Simulation summary

HSE06 run on ScInS3, neutral S vacancy (next to 2 In and 1 Sc) in a sheet, 20-atom cell, from the pure elements finished: formation energy = 2.15 eV
PBEsol run on CoPd8 [I4/mmm], neutral B interstitial, 27-atom cell, Pd-rich finished: formation energy = -0.56 eV
HSE06 run on TiSi3O8 [C2], neutral oxygen monovacancy (site 1 of 4), 24-atom host supercell, chemical potentials taken from the elemental phases (remark: doubtful: it includes the strain energy of another functional's geometry) finished: formation energy = 5.55 eV
PET-OMAD-S (machine-learned potential) run on Mg2HfGa5 [P-1], neutral Ga interstitial, 32-atom cell, from the pure elements finished: formation energy = 1.10 eV